{"compound": "gaseous MnCp(CO)2(OH2)", "system": "name: aquadicarbonyl(cyclopentadienyl)manganese", "method": "G0W0@ωB97X-D3(BJ)//ωB97X-D3(BJ)", "remark": "not checked against measurements", "ionization energy of occupied level 13, counted from the highest, degenerate levels grouped [eV]": 15.2, "ionization energy of occupied level 14, counted from the highest, degenerate levels grouped [eV]": 16.2, "ionization energy of occupied level 15, counted from the highest, degenerate levels grouped [eV]": 17.5, "ionization energy of occupied level 16, counted from the highest, degenerate levels grouped [eV]": 17.7, "ionization energy of occupied level 17, counted from the highest, degenerate levels grouped [eV]": 18.0, "ionization energy of occupied level 18, counted from the highest, degenerate levels grouped [eV]": 18.1}
{"compound": "gaseous TiPhCl3", "system": "name: trichloro(phenyl)titanium", "method": "G0W0@ωB97X-D3(BJ)//ωB97X-D3(BJ)", "remark": "not checked against measurements", "ionization energy of occupied level 13, counted from the highest, degenerate levels grouped [eV]": 15.6, "ionization energy of occupied level 14, counted from the highest, degenerate levels grouped [eV]": 17.6, "ionization energy of occupied level 15, counted from the highest, degenerate levels grouped [eV]": 19.6, "ionization energy of occupied level 16, counted from the highest, degenerate levels grouped [eV]": 20.1, "ionization energy of occupied level 17, counted from the highest, degenerate levels grouped [eV]": 23.8, "ionization energy of occupied level 18, counted from the highest, degenerate levels grouped [eV]": 24.5}
{"compound": "gaseous Nb(NtBu)(NEt2)", "system": "name: (tert-butylimido)(diethylamido)niobium", "method": "G0W0@ωB97X-D3(BJ)//ωB97X-D3(BJ)", "remark": "not checked against measurements; a ground state's spin is unsure", "ionization energy of occupied level 13, counted from the highest, degenerate levels grouped [eV]": 13.6, "ionization energy of occupied level 14, counted from the highest, degenerate levels grouped [eV]": 14.3, "ionization energy of occupied level 15, counted from the highest, degenerate levels grouped [eV]": 14.8, "ionization energy of occupied level 16, counted from the highest, degenerate levels grouped [eV]": 14.8, "ionization energy of occupied level 17, counted from the highest, degenerate levels grouped [eV]": 15.5, "ionization energy of occupied level 18, counted from the highest, degenerate levels grouped [eV]": 15.9}
{"compound": "gaseous Mo(PF3)4", "system": "name: tetrakis(trifluorophosphine)molybdenum", "method": "G0W0@ωB97X-D3(BJ)//ωB97X-D3(BJ)", "remark": "not checked against measurements", "ionization energy of occupied level 13, counted from the highest, degenerate levels grouped [eV]": 19.1, "ionization energy of occupied level 14, counted from the highest, degenerate levels grouped [eV]": 19.1, "ionization energy of occupied level 15, counted from the highest, degenerate levels grouped [eV]": 19.6, "ionization energy of occupied level 16, counted from the highest, degenerate levels grouped [eV]": 22.2, "ionization energy of occupied level 17, counted from the highest, degenerate levels grouped [eV]": 22.7, "ionization energy of occupied level 18, counted from the highest, degenerate levels grouped [eV]": 38.2}
{"compound": "gaseous La(OH)(OiPr)2", "system": "name: hydroxodiisopropoxolanthanum", "method": "G0W0@ωB97X-D3(BJ)//ωB97X-D3(BJ)", "remark": "not checked against measurements", "ionization energy of occupied level 13, counted from the highest, degenerate levels grouped [eV]": 22.1, "ionization energy of occupied level 14, counted from the highest, degenerate levels grouped [eV]": 23.3, "ionization energy of occupied level 15, counted from the highest, degenerate levels grouped [eV]": 24.7, "ionization energy of occupied level 16, counted from the highest, degenerate levels grouped [eV]": 25.2, "ionization energy of occupied level 17, counted from the highest, degenerate levels grouped [eV]": 25.3, "ionization energy of occupied level 18, counted from the highest, degenerate levels grouped [eV]": 29.2}
{"compound": "gaseous TaF4(NHtBu)", "system": "name: (tert-butylamido)tetrafluorotantalum", "method": "G0W0@ωB97X-D3(BJ)//ωB97X-D3(BJ)", "remark": "not checked against measurements", "ionization energy of occupied level 13, counted from the highest, degenerate levels grouped [eV]": 15.7, "ionization energy of occupied level 14, counted from the highest, degenerate levels grouped [eV]": 15.8, "ionization energy of occupied level 15, counted from the highest, degenerate levels grouped [eV]": 15.8, "ionization energy of occupied level 16, counted from the highest, degenerate levels grouped [eV]": 16.3, "ionization energy of occupied level 17, counted from the highest, degenerate levels grouped [eV]": 16.3, "ionization energy of occupied level 18, counted from the highest, degenerate levels grouped [eV]": 16.7}
{"compound": "gaseous WPhCl5", "system": "name: pentachloro(phenyl)tungsten", "method": "G0W0@ωB97X-D3(BJ)//ωB97X-D3(BJ)", "remark": "not checked against measurements", "ionization energy of occupied level 13, counted from the highest, degenerate levels grouped [eV]": 13.9, "ionization energy of occupied level 14, counted from the highest, degenerate levels grouped [eV]": 14.3, "ionization energy of occupied level 15, counted from the highest, degenerate levels grouped [eV]": 14.7, "ionization energy of occupied level 16, counted from the highest, degenerate levels grouped [eV]": 14.8, "ionization energy of occupied level 17, counted from the highest, degenerate levels grouped [eV]": 15.0, "ionization energy of occupied level 18, counted from the highest, degenerate levels grouped [eV]": 15.4}
{"compound": "gaseous SiCl(OH)2", "system": "name: chlorodihydroxosilicon", "method": "G0W0@ωB97X-D3(BJ)//ωB97X-D3(BJ)", "remark": "not checked against measurements", "ionization energy of occupied level 13, counted from the highest, degenerate levels grouped [eV]": 17.6, "ionization energy of occupied level 14, counted from the highest, degenerate levels grouped [eV]": 20.0, "ionization energy of occupied level 15, counted from the highest, degenerate levels grouped [eV]": 25.4, "ionization energy of occupied level 16, counted from the highest, degenerate levels grouped [eV]": 31.9, "ionization energy of occupied level 17, counted from the highest, degenerate levels grouped [eV]": 32.5}
{"compound": "gaseous CoCp(C4H6)", "system": "name: (butadiene)(cyclopentadienyl)cobalt", "method": "G0W0@ωB97X-D3(BJ)//ωB97X-D3(BJ)", "remark": "not checked against measurements", "ionization energy of occupied level 13, counted from the highest, degenerate levels grouped [eV]": 13.6, "ionization energy of occupied level 14, counted from the highest, degenerate levels grouped [eV]": 13.9, "ionization energy of occupied level 15, counted from the highest, degenerate levels grouped [eV]": 14.8, "ionization energy of occupied level 16, counted from the highest, degenerate levels grouped [eV]": 16.6, "ionization energy of occupied level 17, counted from the highest, degenerate levels grouped [eV]": 17.4, "ionization energy of occupied level 18, counted from the highest, degenerate levels grouped [eV]": 17.6}
{"compound": "gaseous As(CF3)", "system": "name: (trifluoromethyl)arsenic", "method": "G0W0@ωB97X-D3(BJ)//ωB97X-D3(BJ)", "remark": "not checked against measurements", "ionization energy of occupied level 13, counted from the highest, degenerate levels grouped [eV]": 23.6, "ionization energy of occupied level 14, counted from the highest, degenerate levels grouped [eV]": 38.1, "ionization energy of occupied level 15, counted from the highest, degenerate levels grouped [eV]": 40.8}
{"compound": "gaseous Ni(EtCp)H", "system": "name: (ethylcyclopentadienyl)hydridonickel", "method": "G0W0@ωB97X-D3(BJ)//ωB97X-D3(BJ)", "remark": "not checked against measurements", "ionization energy of occupied level 13, counted from the highest, degenerate levels grouped [eV]": 12.0, "ionization energy of occupied level 14, counted from the highest, degenerate levels grouped [eV]": 12.3, "ionization energy of occupied level 15, counted from the highest, degenerate levels grouped [eV]": 12.4, "ionization energy of occupied level 16, counted from the highest, degenerate levels grouped [eV]": 12.4, "ionization energy of occupied level 17, counted from the highest, degenerate levels grouped [eV]": 12.6, "ionization energy of occupied level 18, counted from the highest, degenerate levels grouped [eV]": 12.8}
{"compound": "gaseous Ir(thd)(CO)2", "system": "name: dicarbonyl(2,2,6,6-tetramethyl-3,5-heptanedionato)iridium", "method": "G0W0@ωB97X-D3(BJ)//ωB97X-D3(BJ)", "remark": "not checked against measurements", "ionization energy of occupied level 13, counted from the highest, degenerate levels grouped [eV]": 13.5, "ionization energy of occupied level 14, counted from the highest, degenerate levels grouped [eV]": 13.9, "ionization energy of occupied level 15, counted from the highest, degenerate levels grouped [eV]": 13.9, "ionization energy of occupied level 16, counted from the highest, degenerate levels grouped [eV]": 14.3, "ionization energy of occupied level 17, counted from the highest, degenerate levels grouped [eV]": 14.8, "ionization energy of occupied level 18, counted from the highest, degenerate levels grouped [eV]": 15.3}
{"compound": "gaseous GeCl2(OtBu)", "system": "name: (tert-butoxo)dichlorogermanium", "method": "G0W0@ωB97X-D3(BJ)//ωB97X-D3(BJ)", "remark": "not checked against measurements", "ionization energy of occupied level 13, counted from the highest, degenerate levels grouped [eV]": 13.5, "ionization energy of occupied level 14, counted from the highest, degenerate levels grouped [eV]": 13.6, "ionization energy of occupied level 15, counted from the highest, degenerate levels grouped [eV]": 13.8, "ionization energy of occupied level 16, counted from the highest, degenerate levels grouped [eV]": 14.0, "ionization energy of occupied level 17, counted from the highest, degenerate levels grouped [eV]": 14.5, "ionization energy of occupied level 18, counted from the highest, degenerate levels grouped [eV]": 15.7}
{"compound": "gaseous CoH(iPr-amd)", "system": "name: (N,N'-diisopropylacetamidinato)hydridocobalt", "method": "G0W0@ωB97X-D3(BJ)//ωB97X-D3(BJ)", "remark": "not checked against measurements", "ionization energy of occupied level 13, counted from the highest, degenerate levels grouped [eV]": 12.0, "ionization energy of occupied level 14, counted from the highest, degenerate levels grouped [eV]": 12.1, "ionization energy of occupied level 15, counted from the highest, degenerate levels grouped [eV]": 12.4, "ionization energy of occupied level 16, counted from the highest, degenerate levels grouped [eV]": 12.5, "ionization energy of occupied level 17, counted from the highest, degenerate levels grouped [eV]": 12.5, "ionization energy of occupied level 18, counted from the highest, degenerate levels grouped [eV]": 12.7}
{"compound": "gaseous Fe(CO)3(py)", "system": "name: tricarbonyl(pyridine)iron", "method": "G0W0@ωB97X-D3(BJ)//ωB97X-D3(BJ)", "remark": "not checked against measurements", "ionization energy of occupied level 13, counted from the highest, degenerate levels grouped [eV]": 14.6, "ionization energy of occupied level 14, counted from the highest, degenerate levels grouped [eV]": 14.8, "ionization energy of occupied level 15, counted from the highest, degenerate levels grouped [eV]": 14.9, "ionization energy of occupied level 16, counted from the highest, degenerate levels grouped [eV]": 15.1, "ionization energy of occupied level 17, counted from the highest, degenerate levels grouped [eV]": 15.5, "ionization energy of occupied level 18, counted from the highest, degenerate levels grouped [eV]": 15.9}
{"compound": "gaseous BCl3(SMe2)", "system": "name: trichloro(dimethyl sulfide)boron", "method": "G0W0@ωB97X-D3(BJ)//ωB97X-D3(BJ)", "remark": "not checked against measurements", "ionization energy of occupied level 13, counted from the highest, degenerate levels grouped [eV]": 21.3, "ionization energy of occupied level 14, counted from the highest, degenerate levels grouped [eV]": 24.1, "ionization energy of occupied level 15, counted from the highest, degenerate levels grouped [eV]": 24.4, "ionization energy of occupied level 16, counted from the highest, degenerate levels grouped [eV]": 25.5, "ionization energy of occupied level 17, counted from the highest, degenerate levels grouped [eV]": 26.9}
{"compound": "gaseous Ru(O2CH)2", "system": "name: bis(formato)ruthenium", "method": "G0W0@ωB97X-D3(BJ)//ωB97X-D3(BJ)", "remark": "not checked against measurements", "ionization energy of occupied level 13, counted from the highest, degenerate levels grouped [eV]": 16.5, "ionization energy of occupied level 14, counted from the highest, degenerate levels grouped [eV]": 16.9, "ionization energy of occupied level 15, counted from the highest, degenerate levels grouped [eV]": 17.4, "ionization energy of occupied level 16, counted from the highest, degenerate levels grouped [eV]": 20.6, "ionization energy of occupied level 17, counted from the highest, degenerate levels grouped [eV]": 20.8, "ionization energy of occupied level 18, counted from the highest, degenerate levels grouped [eV]": 30.9}
{"compound": "gaseous RhCp(vtms)(CO)", "system": "name: carbonyl(cyclopentadienyl)(vinyltrimethylsilane)rhodium", "method": "G0W0@ωB97X-D3(BJ)//ωB97X-D3(BJ)", "remark": "not checked against measurements", "ionization energy of occupied level 13, counted from the highest, degenerate levels grouped [eV]": 13.7, "ionization energy of occupied level 14, counted from the highest, degenerate levels grouped [eV]": 14.0, "ionization energy of occupied level 15, counted from the highest, degenerate levels grouped [eV]": 14.1, "ionization energy of occupied level 16, counted from the highest, degenerate levels grouped [eV]": 14.4, "ionization energy of occupied level 17, counted from the highest, degenerate levels grouped [eV]": 14.5, "ionization energy of occupied level 18, counted from the highest, degenerate levels grouped [eV]": 14.8}
{"compound": "gaseous Ta(iPr)F4", "system": "name: tetrafluoro(isopropyl)tantalum", "method": "G0W0@ωB97X-D3(BJ)//ωB97X-D3(BJ)", "remark": "not checked against measurements", "ionization energy of occupied level 13, counted from the highest, degenerate levels grouped [eV]": 16.9, "ionization energy of occupied level 14, counted from the highest, degenerate levels grouped [eV]": 17.0, "ionization energy of occupied level 15, counted from the highest, degenerate levels grouped [eV]": 17.4, "ionization energy of occupied level 16, counted from the highest, degenerate levels grouped [eV]": 19.8, "ionization energy of occupied level 17, counted from the highest, degenerate levels grouped [eV]": 23.0, "ionization energy of occupied level 18, counted from the highest, degenerate levels grouped [eV]": 25.4}
{"compound": "gaseous WCl2(NH2)", "system": "name: amidodichlorotungsten", "method": "G0W0@ωB97X-D3(BJ)//ωB97X-D3(BJ)", "remark": "not checked against measurements", "ionization energy of occupied level 13, counted from the highest, degenerate levels grouped [eV]": 17.4, "ionization energy of occupied level 14, counted from the highest, degenerate levels grouped [eV]": 24.4, "ionization energy of occupied level 15, counted from the highest, degenerate levels grouped [eV]": 27.0}
{"compound": "gaseous BCl3(PMe3)", "system": "name: trichloro(trimethylphosphine)boron", "method": "G0W0@ωB97X-D3(BJ)//ωB97X-D3(BJ)", "ionization energy of occupied level 13, counted from the highest, degenerate levels grouped [eV]": 19.5}